Computed values

At the r2SCAN level, Y2NiRh (space group P4/mmm) shows a maximum ρλ over the transport axes of 13.0 ×10⁻¹⁶ Ω m².